Ag2BaSiSe4 (No. 23); QSGW with the vertex; vertex-corrected QSGW band gap 1.69 eV; smallest direct gap in vertex-corrected quasiparticle self-consistent GW 2.07 eV [experiment: Ag2BaSiSe4 (tetragonal, I-42m): band gap 1.83 eV]
Li2C2 (lithium carbide) (No. 71); QSGW with the vertex; vertex-corrected QSGW band gap 6.32 eV; smallest direct gap in vertex-corrected quasiparticle self-consistent GW 6.45 eV